Calculated properties

## a-InGaZnO4 at a low density of 4.75 g/cm³, O atom (bonded to 2 In and 2 Zn; 3.98 Å from the defect) at interstitial H (charge -1; as H on metal; nearest metals In at 1.9 Å, In at 2.1 Å, In at 2.8 Å, In at 2.8 Å and Zn at 2.9 Å)
r2SCAN meta-GGA results
remark: such values missed their lab check; a learned potential made the glass; the structure isn't a minimum in HSE06; usually not the lowest form at this charge
quadrupole coupling C_Q of ¹⁷O: 2.81 MHz
field-gradient asymmetry η: 0.41